DFT results

When a neutral Zn vacancy in Zn3InAlSe6 [R3] (33-atom cell) is calculated with hybrid DFT (HSE06), the calculated maximum gap around the Fermi energy is 1.912 eV and the calculated highest occupied to lowest unoccupied eigenvalue gap is 1.912 eV.
When Al substituting for Co (AlCo) (site 3 of 4) in Fe6Co4PtNi [P4mm, no. 99] (Al doping level: 12.5%) is calculated with DFT (PBEsol), the D(E) averaged from about 0.4 eV below to about 0.4 eV above E_F is 0.924 states/eV per atom, the spin polarisation of the electronic states near the Fermi level is -58.88 %, the cell spin magnetic moment is 45.2 μ_B and the largest local magnetic moment (spin contribution) is 2.838 μ_B.
When As substituting for Se (AsSe) (site 1 of 3) in Ag3BiSe4 [Pmn2_1, no. 31] (1 of 16 replaced) is calculated with DFT (PBEsol), the D(E) averaged from about 0.4 eV below to about 0.4 eV above E_F is 0.593 states/eV per atom.
We ran DFT (PBEsol) on the (10-10) surface of LaRhSn [P-62m] (12.8 Å film) and found that its surface energy γ is 1.20 J/m^2.
When Bi substituting for Al (site 2 of 3) in MnAl6 [Cmcm] (1 in 24) is calculated with DFT (r2SCAN), the lattice parameter a is 7.511 Å, the length of lattice vector b is 6.518 Å, the unit-cell edge length c is 8.847 Å, the mean dopant–neighbour distance over the 11 closest atoms is 2.925 Å and the per-atom volume change ΔV/V_0 is 3.520 %.
When InAl2 [P-3m1, no. 164] is calculated with PET-OMAD-S (machine-learned potential), the atomic volume is 19.5 Å³ per atom.
We ran DFT (LDA) on a neutral interstitial B atom (B_{i}) in YSc2Zn [P4/mmm, no. 123] (32-atom supercell) and found that its D(E) averaged from about 0.4 eV below to about 0.4 eV above E_F is 1.279 states/eV per atom.
When Cd3ZnSe3Te [Cm] is calculated with DFT (r2SCAN), the atomic volume is 28.7 Å³ per atom.